Simulation summary

With r²SCAN with spin–orbit coupling, we obtain for Ca3SiO4Cl2 [P2_1/c] a magnitude of the valence-band spin splitting of 0.00 meV, an α (VB spin splitting) of 0.00 eV Å, a spin-splitting energy ΔE (CB) of 0.00 meV and a SOC-induced spin-splitting parameter α (conduction band) of 0.00 eV Å.
Calculations on Li4InBr5 [P3m1] with r²SCAN with spin–orbit coupling yield a magnitude of the valence-band spin splitting of 99 meV, a spin-splitting energy ΔE (CB) of 5 meV and a SOC-induced spin-splitting parameter α (conduction band) of 0.12 eV Å.
With r²SCAN with spin–orbit coupling, we obtain for LiLaOTe [P4/nmm] a magnitude of the valence-band spin splitting of 0.00 meV, an α (VB spin splitting) of 0.00 eV Å, a spin-splitting energy ΔE (CB) of 0.00 meV and a SOC-induced spin-splitting parameter α (conduction band) of 0.00 eV Å.
Calculations on Ba3Ga4O9 [P-1] with r²SCAN with spin–orbit coupling yield a magnitude of the valence-band spin splitting of 0.00 meV, an α (VB spin splitting) of 0.00 eV Å, a spin-splitting energy ΔE (CB) of 0.00 meV and a SOC-induced spin-splitting parameter α (conduction band) of 0.00 eV Å.
Calculations on Bi4Nb2O11 [P-1] with r²SCAN with spin–orbit coupling yield a magnitude of the valence-band spin splitting of 0.00 meV, an α (VB spin splitting) of 0.00 eV Å, a spin-splitting energy ΔE (CB) of 0.00 meV and a SOC-induced spin-splitting parameter α (conduction band) of 0.00 eV Å.
Calculations on RbPbBiO3 [P2_1/m] with r²SCAN with spin–orbit coupling yield a magnitude of the valence-band spin splitting of 0.00 meV, an α (VB spin splitting) of 0.00 eV Å, a spin-splitting energy ΔE (CB) of 0.00 meV and a SOC-induced spin-splitting parameter α (conduction band) of 0.00 eV Å.
Calculations on Na2CaGe6O14 [C2] with r²SCAN with spin–orbit coupling yield a magnitude of the valence-band spin splitting of 0.00 meV and a spin-splitting energy ΔE (CB) of 0.00 meV.
With r²SCAN with spin–orbit coupling, we obtain for Zr2Ni2InSb [Pm] a magnitude of the valence-band spin splitting of 0.00 meV, an α (VB spin splitting) of 0.11 eV Å, a spin-splitting energy ΔE (CB) of 6 meV and a SOC-induced spin-splitting parameter α (conduction band) of 0.19 eV Å.
With r²SCAN with spin–orbit coupling, we obtain for Tl2MgO4 [Imma] a magnitude of the valence-band spin splitting of 0.00 meV, an α (VB spin splitting) of 0.00 eV Å, a spin-splitting energy ΔE (CB) of 0.00 meV and a SOC-induced spin-splitting parameter α (conduction band) of 0.00 eV Å.
With r²SCAN with spin–orbit coupling, we obtain for BiPCl [C2/m] a magnitude of the valence-band spin splitting of 0.00 meV, an α (VB spin splitting) of 0.00 eV Å, a spin-splitting energy ΔE (CB) of 0.00 meV and a SOC-induced spin-splitting parameter α (conduction band) of 0.00 eV Å.
With r²SCAN with spin–orbit coupling, we obtain for C12H15N7O2 [P21/m] a magnitude of the valence-band spin splitting of 0.00 meV, an α (VB spin splitting) of 0.00 eV Å, a spin-splitting energy ΔE (CB) of 0.00 meV and a SOC-induced spin-splitting parameter α (conduction band) of 0.00 eV Å.
With r²SCAN with spin–orbit coupling, we obtain for Ba2Ca2Sb2S [I4/mmm] a magnitude of the valence-band spin splitting of 0.00 meV, an α (VB spin splitting) of 0.00 eV Å, a spin-splitting energy ΔE (CB) of 0.00 meV and a SOC-induced spin-splitting parameter α (conduction band) of 0.00 eV Å.